DFT results

Tb2Nb3Ge4 [Pnma] by DFT (r2SCAN) → density of states at the Fermi level 0.32 per eV per atom
Mg8Zn [I4/mmm] by DFT (r2SCAN) → density of states at the Fermi level 0.40 per eV per atom
MnCu4Au [Pmmm] by DFT (r2SCAN) → density of states at the Fermi level 0.33 per eV per atom
Ag3NpS4 [P2/c] by DFT (r2SCAN) → density of states at the Fermi level 0.43 per eV per atom
Co2PdGa3 [P4/mmm] by DFT (r2SCAN) → density of states at the Fermi level 0.35 per eV per atom
Y3Mo2N6 [I4/mmm] by DFT (r2SCAN) → density of states at the Fermi level 0.33 per eV per atom
Ti4Zn3 [P6/mmm] by DFT (r2SCAN) → density of states at the Fermi level 0.84 per eV per atom
YIr3 [R-3m] by DFT (r2SCAN) → density of states at the Fermi level 0.91 per eV per atom